According to transition-state theory on ωB97M-V//r²SCAN+rVV10 with a CCSD(T) cluster correction, the reaction O-H* + SiH3(NSi2H6) → O-SiH2(NSi2H6)* + H2 (first ligand exchange) on amorphous SiO2 surface with an OH density of 4.1 nm⁻² (1.45 nm² supercell) (remark: r2SCAN+rVV10 missed its lab check on barriers; one patch of a glass that a learned potential made) has a log10 of the rate constant of crossing the barrier in s⁻¹ (from the adsorbed state, 300 °C) of -2.8 and a log10 of the rate constant of crossing the barrier in s⁻¹ (from the adsorbed state, 400 °C) of -0.7.